* ScHfSb (space group P4/nmm), ion: Hf, by: vacancy, directions: 1: r2SCAN+rVV10 (on a learned potential's structures, which DFT didn't relax again where its forces were small, with any size correction from that potential's own relaxations) (remark: here with no correction for the supercell's size) migration energy for vacancy-mediated Hf diffusion along the most favorable pathway 0.87 eV